Tantalum replacing zirconium (Ta_Zr) (site 2 of 3) in ordered Zr0.75Ti0.25Sb0.5As0.5 in No. 156 (1/12 substitution) was studied in PET-MAD-S 1.6 (machine-learned potential), where its substitutional energy equals 2.1 eV. Ga substituting for Si in BaAu2SiSe4 in I222 (1 in 4) was studied in hybrid DFT (HSE06) (remark: doubtful: it includes the strain energy of another functional's geometry), where its substitutional energy equals 0.3 eV. Within DFT (LDA), barium replacing yttrium (Ba_Y) in InYSe2 in No. 166 (1/7 substitution) (remark: doubtful: it includes the strain energy of another functional's geometry) is found to have a substitutional energy of 1.1 eV. Ga substituting for Sn (site 2 of 4) in Sn2GeSi2 in P1 (1 in 12) was studied in DFT (r2SCAN) (remark: doubtful), where its substitutional energy equals -0.1 eV. Within DFT-PBEsol, O substituting for F (6-fold site) in CsNa2F3 in Immm (1 in 15) is found to have a substitutional energy of 4.2 eV. Within DFT-PBEsol, strontium replacing lanthanum (Sr_La) in Al2Ga2La in No. 139 (1/9 substitution) is found to have a substitutional energy of 0.7 eV. Zr substituting for Ca in CaMgNiGe2 in I-4m2 (1 in 5) was studied in TM (remark: doubtful: it includes the strain energy of another functional's geometry), where its substitutional energy equals -0.1 eV. Within PET-OMAD-S (machine-learned potential), Sn substituting for Ti in TiCr2 in Fd-3m (1 in 8) is found to have a substitutional energy of 0.5 eV. Ga substituting for Al (next to 6 Al and 6 Nb) in Nb3Al5 in P4/mmm (1 in 20) was studied in r2SCAN+SOC, where its substitutional energy equals 0.2 eV. Within r2SCAN+rVV10, Na substituting for Mg in wolframite-type MgWO4 in P2/c (1 in 4) is found to have a substitutional energy of 4.7 eV. Within DFT (LDA), antimony replacing cadmium (Sb_Cd) in cadmium chromium sulfide (CdCr2S4) in No. 141 (1/4 substitution) (remark: doubtful: it includes the strain energy of another functional's geometry) is found to have a substitutional energy of 2.3 eV. Rhenium replacing zinc (Re_Zn) in ZnAg2SiO4 in No. 7 (1/4 substitution) was studied in DFT (r2SCAN) (remark: doubtful: two programs disagree under PBEsol), where its substitutional energy equals 3.6 eV. Pb substituting for Si (next to 4 Ge) in Sn3Ge8Si3 in P1 (1 in 6) was studied in SevenNet-0 (machine-learned potential), where its substitutional energy equals 0.7 eV. Gallium replacing indium (Ga_In) (next to 1 In and 11 Pd) in In3Pd13 in No. 38 (1/6 substitution) was studied in SevenNet-0 (machine-learned potential), where its substitutional energy equals -0.4 eV. Within DFT (r2SCAN), zinc replacing cadmium (Zn_Cd) in CdCs3Br5 in No. 140 (1/4 substitution) is found to have a substitutional energy of -0.2 eV. Rhodium replacing tin (Rh_Sn) in CZTSe (Cu2ZnSnSe4) in No. 121 (1/4 substitution) was studied in PET-OMat-S+D3(BJ) (machine-learned potential), where its substitutional energy equals 1.5 eV.